Computed values

H-terminated Si(110) (one H per surface Si) after addition of 1.6 HF per nm², recoil ejection of F from the surface, F knocked outward at 0° to the surface normal, no atom higher, 1 F-Si bond to the substrate, 1.25 nm² supercell at 0 K by DFT (r2SCAN) (remark: this method missed its lab check on differences between elements' cohesive energies) → energy to remove a neutral F atom to infinity without relaxation 6.57 eV
initially bare amorphous HfO2, then modified (O replaced by 2 Cl: 5.0 per nm²), recoil ejection of HfCl4 from the surface, kick along the outward normal to the group HfCl4 as a whole with ligands that it shared with its neighbours, which has 1 Hf-O, 1 Hf-Cl and 1 Cl-Hf bonds to the surface and whose Hf lies 1.94 Å below the highest atom, 1.19 nm² cell at 0 K by PBEsol on r2SCAN geometries (remark: not checked against measurements; a learned potential made the glass) → unrelaxed binding energy of HfCl4 (cost of removal as a neutral unit, all atoms fixed) 3.71 eV